Crystal  Space group  System  Method  Remark  Defect formation enthalpy ΔH$_{f}$ [eV]
SrScPt2In  I-4m2  neutral C interstitial, 25-atom cell, from the pure elements  r2SCAN  -  1.6
trigonal La$_{2}$Au$_{3}$Zn$_{6}$  P31m  neutral point defect $\mathrm{V_{Zn}}$ (8-fold site), 33-site supercell, all Δμ = 0 relative to the elemental phases  PET-OMat-S (machine-learned potential)  -  0.7
rhombohedral CsNa$_{2}$Bi  R$\bar{3}$m  neutral point defect $\mathrm{H_{i}}$, 32-site supercell, all Δμ = 0 relative to the elemental phases  HSE06  doubtful: it includes the strain energy of another functional's geometry  1.0
tetragonal CaRhAsF  P4/nmm  neutral point defect $\mathrm{V_{Ca}}$, 32-site supercell, all Δμ = 0 relative to the elemental phases  SG4  doubtful: it includes the strain energy of another functional's geometry  2.8
Pt6PdSn  P4/mmm  neutral Sn-on-Pt antisite (next to 4 Pd and 8 Pt), 32-atom cell, from the pure elements  MS-B86bl  doubtful: it includes the strain energy of another functional's geometry  -1.4
cubic Cs$_{2}$KRhCl$_{6}$  Fm$\bar{3}$m  neutral point defect $\mathrm{V_{Cs}}$, 40-site supercell, all Δμ = 0 relative to the elemental phases  HSE06  doubtful: it includes the strain energy of another functional's geometry  5.6
Sn3Ge3STe5  P1  neutral Sn vacancy (next to 6 Te), 24-atom cell, from the pure elements  r2SCAN  doubtful: it includes the strain energy of another functional's geometry  0.1
hexagonal Ti$_{3}$FePd$_{12}$  P$\bar{6}$m2  neutral point defect $\mathrm{V_{Ti}}$ (site 1 of 2), 48-site supercell, all Δμ = 0 relative to the elemental phases  PBEsol  -  4.2
Ni6In2C  Fm-3m  neutral C vacancy, 36-atom cell, from the pure elements  r2SCAN  -  0.5
tetragonal SrMnNiGe$_{2}$  I$\bar{4}$m2  neutral point defect $\mathrm{V_{Mn}}$, 25-site supercell, all Δμ = 0 relative to the elemental phases  PBEsol  -  0.2
monoclinic Y$_{3}$Cu$_{9}$Al$_{2}$  C2/m  neutral point defect $\mathrm{V_{Cu}}$ (6-fold site), 28-site supercell, all Δμ = 0 relative to the elemental phases  PET-MAD-S 1.6 (machine-learned potential)  -  0.9
VPd14Ga  P4/mmm  neutral Pd vacancy (site 3 of 5), 32-atom cell, from the pure elements  r2SCAN+D3(BJ)-ATM  -  1.5
tetragonal LaAu$_{4}$Ga$_{3}$  P4/mmm  neutral point defect $\mathrm{Au_{Ga}}$ (8-fold site), 32-site supercell, all Δμ = 0 relative to the elemental phases  r2SCAN  -  0.7
tetragonal ordered Sn$_{0.3}$Ge$_{0.7}$  I$\bar{4}$m2  neutral point defect $\mathrm{V_{Sn}}$ (next to 4 Sn), Ge-rich environment, 30 atoms per supercell  SCAN  doubtful: it includes the strain energy of another functional's geometry  0.5
tetragonal Hf$_{5}$Fe$_{2}$Au  I4/mcm  neutral point defect $\mathrm{V_{Au}}$, 32-site supercell, all Δμ = 0 relative to the elemental phases  r2SCAN-L  doubtful: it includes the strain energy of another functional's geometry  2.4
orthorhombic SrAuP  Pmmm  neutral point defect $\mathrm{Au_{P}}$, 24-site supercell, all Δμ = 0 relative to the elemental phases  r2SCAN  -  0.7